formula, space group, case, theory, result
Ti2SiGeO8, Immm, "+1.5% biaxial strain parallel to (001), zero out-of-plane strain", rigid-ion Morse (force field), energy relative to the unstrained structure 9.007 meV atom⁻¹; mean in-plane stress (negative in compression) 9.613 GPa
AlIn5As6 (aluminum indium arsenide), Cm, "ε_[010] = -1%, uniaxial", DFT-PBEsol, "energy relative to the unstrained structure 0.648 meV atom⁻¹; uniaxial stress (+ tensile, − compressive) -0.726 GPa"